First-principles data

[ωB97X-D3(BJ)] gaseous ZrCl4(CO), name: carbonyltetrachlorozirconium: largest angle subtended at Zr by two Cl atoms = 116 °
[ωB97X-D3(BJ)] gaseous ZrCl3Br⁺, doublet, cation of: bromotrichlorozirconium: largest angle subtended at Zr by two Cl atoms = 116 °